{"formula": "Ga2Al3As4Sb", "sg": "R3m", "case": "(11-20) face, 6.1 Å thick film", "xc": "MACE-MPA-0 (machine-learned potential)", "E_surf [J/m2]": 0.6}
{"formula": "AlInGa4As6", "sg": "Cm", "case": "(010) surface, 18.2 Å film", "xc": "DFT-LDA", "VBM depth below vacuum [eV]": 5.1}